Simulation summary

At the spin-polarised G0W0 from HSE06 (with r2SCAN+U's spin-orbit coupling added) level, Cu3HgMnSbO6 (space group P1) shows a splitting of the conduction edge between the spins by G0W0 from HSE06 with spin-orbit coupling of 0.00 eV, a band gap by G0W0 from HSE06 with spin-orbit coupling of 1.88 eV and a margin from the conduction edge up to the lowest empty d level by G0W0 from HSE06 with spin-orbit coupling of 4.73 eV.
According to spin-polarised G0W0 from HSE06 (with r2SCAN+U's spin-orbit coupling added), Ni(SCN)2 (nickel(II) thiocyanate) (space group No. 12) has a splitting of the conduction edge between the spins by G0W0 from HSE06 with spin-orbit coupling of 0.00 eV, a band gap by G0W0 from HSE06 with spin-orbit coupling of 3.98 eV and a margin from the conduction edge up to the lowest empty d level by G0W0 from HSE06 with spin-orbit coupling of 0.00 eV.